Computed values

crystal  space group  system  theory  result
Sc3Se2S2  C2/m  +1% biaxial strain in the (001) plane  AM05  density of states within about 0.2 eV of the Fermi level 0.308 states/eV per atom
AgNbMoAl  #99  -  AM05  density of states within about 0.2 eV of the Fermi level 0.819 states/eV per atom; mean Fermi velocity 3.086 10⁵ m/s
ScHf$_4$Cu  #123  -  r2SCAN+SOC  density of states within about 0.2 eV of the Fermi level 0.999 states/eV per atom
HfAgInSn  Pmmm  -  vdW-DF-cx  density of states within about 0.2 eV of the Fermi level 0.410 states/eV per atom; mean Fermi velocity 6.499 10⁵ m/s
InB$_3$As$_2$SbP  #6  -  DFT (LDA)  density of states within about 0.2 eV of the Fermi level 0.230 states/eV per atom
InGa$_3$PBi$_3$  #25  -  vdW-DF3-opt1  density of states within about 0.2 eV of the Fermi level 0.170 states/eV per atom
Cu3In  I4/mmm  -  HSEsol  density of states within about 0.2 eV of the Fermi level 0.226 states/eV per atom; mean Fermi velocity 14.95 10⁵ m/s
ScBiS$_2$  #15  uniaxial strain ∥ [010]: -0.8%  DFT (r2SCAN)  density of states within about 0.2 eV of the Fermi level 0.119 states/eV per atom; energy relative to the unstrained cell 0.289 meV/atom; uniaxial stress, positive in tension -0.546 GPa